Simulation summary

formula & system & functional & remark & molecular E$_{ads}$, negative for exothermic adsorption [eV] \\
\hline
methylated amorphous SiO$_2$ with 2.8 Si-CH$_3$/nm² and 1.4 OH/nm² (model of SiOCH) & SiH2I2 adsorbed, 1.45 nm² supercell & r2SCAN+rVV10 & not checked against measurements; one patch of a glass that a learned potential made; the slab may have a lower form & -0.56 \\